Computed values

compound, symmetry, theory, stabilization energy of the best altermagnetic state over the best non-altermagnetic state [meV per magnetic atom]
Cu₃InO₆, Cmmm, r2SCAN+U, 0.0